Computed values

compound	functional	remark	result
melt-quenched amorphous In2O3-doped ZnO (15.6 mol% In2O3)	r2SCAN+rVV10	a learned potential made the glass	ρ 5.884 g cm⁻³; elastic modulus 89.2 GPa; cation coordination number (mean) 4.45; mean nearest-neighbour bond distance 2.034 Å; energy of formation from the elements -1.59 eV/atom
melt-quenched amorphous Si0.68Ca0.32O0.89N0.52	r2SCAN+rVV10	a learned potential made the glass	ρ 2.825 g cm⁻³; elastic modulus 108 GPa; cation coordination number (mean) 4.59; mean nearest-neighbour bond distance 1.985 Å; energy of formation from the elements -2.40 eV/atom
melt-quenched amorphous S43Te22Sb19Ge16	r2SCAN+rVV10	a learned potential made the glass	ρ 4.179 g cm⁻³; elastic modulus 18.7 GPa; average number of nearest neighbors per atom 2.55; mean nearest-neighbour bond distance 2.479 Å; energy of formation from the elements -0.162 eV/atom
melt-quenched amorphous Ta2O5-ZnO-TiO2-GeO2 (molar ratio 35.1:25.7:23:16.2)	r2SCAN+rVV10	a learned potential made the glass	ρ 6.549 g cm⁻³; elastic modulus 101 GPa; cation coordination number (mean) 5.31; mean nearest-neighbour bond distance 1.946 Å; energy of formation from the elements -2.75 eV/atom
melt-quenched amorphous SiO2-CaO-ZrO2 (molar ratio 55:28:17)	r2SCAN+rVV10	a learned potential made the glass	ρ 3.101 g cm⁻³; elastic modulus 74.8 GPa; cation coordination number (mean) 4.94; mean nearest-neighbour bond distance 2.005 Å; energy of formation from the elements -3.22 eV/atom
melt-quenched amorphous SiO2-Nb2O5-GeO2 (molar ratio 50:19:31)	r2SCAN+rVV10	a learned potential made the glass	ρ 3.239 g cm⁻³; elastic modulus 56.2 GPa; cation coordination number (mean) 4.45; mean nearest-neighbour bond distance 1.772 Å; energy of formation from the elements -2.59 eV/atom
melt-quenched amorphous Sb37Se26S22P15	r2SCAN+rVV10	a learned potential made the glass	ρ 4.574 g cm⁻³; elastic modulus 21.7 GPa; average number of nearest neighbors per atom 2.63; mean nearest-neighbour bond distance 2.537 Å; energy of formation from the elements -0.115 eV/atom
melt-quenched amorphous W74N16Hf10	DFT-r2SCAN	a learned potential made the glass	ρ 16.86 g cm⁻³; average number of nearest neighbors per atom 11.3; mean nearest-neighbour bond distance 2.805 Å; energy of formation from the elements 0.0842 eV/atom